Calculated properties

r2SCAN on r2SCAN+rVV10 geometries predicts that the reaction Si-O + HBr → Si-Br + H-O of one molecule with one Si-O bond in amorphous Si2N2O (at one 1.63 Å bond picked for a low transition state and for a low product, with the attacked Si bonded to 3 O and 1 N, and the leaving O to 2 Si at an angle of 120° to the bond) (remark: the same calculation in r2SCAN+rVV10 missed its lab check on reaction energies; a learned potential made the glass; the attacked bond doesn't fully break) has an energy change on reaction, starting from the free gas and the gas-free glass (negative when favoured) of 0.27 eV.
rev-vdW-DF2 predicts that SiH$_2$F$_2$ on the mixed cobalt/silicon-terminated CoSi (100) surface (remark: some starts fell apart, so it may be short-lived) has a d$_{min}$(Si–Co), adsorbate Si to surface Co of 2.27 angstrom, a d$_{min}$(H–Co), adsorbate H to surface Co of 1.51 angstrom, a maximum F–Si bond distance in the adsorbate of 1.62 angstrom and a maximum Si–H bond distance in the adsorbate of 1.83 angstrom.
B2GP-PLYP-D3(BJ)//ωB97X-D3(BJ) predicts that the electron-induced fragmentation of gas-phase TeI into I⁺, a neutral tellurium atom and 2 outgoing electrons (remark: not checked against measurements) has a reaction threshold energy from thermochemistry at 0 K of 12.05 eV.
transition-state theory on HSE06-D3(BJ)//r2SCAN+rVV10 predicts that MoCl5 adsorbed on a full inhibitor layer of butanethiol (bound by BuSH + OH* → C4H9S* + H2O; 4.1 per nm²), less one molecule per cell, on amorphous MoO3 with 4.1 OH per nm² (a model of molybdenum's native oxide) (1.46 nm² cell, gas at 10 Pa) (remark: not checked against measurements; one patch of a glass that a learned potential made; with estimated vibrations) has a log10 θ$_{eq}$ of the intact molecule at 400 °C, neglecting reactions of -5.9.